| formula | space group | method | enthalpy of formation [eV atom⁻¹] |
|---|---|---|---|
| ThSbTe | P4/nmm | r²SCAN | -1.22 |
| Rh4Ga13 | C2/m | revTPSS | -0.42 |
| CaMg7Zn16As16 | C2/m | B3LYP | -0.47 |
| SrCaGe | Pnma | r²SCAN | -0.73 |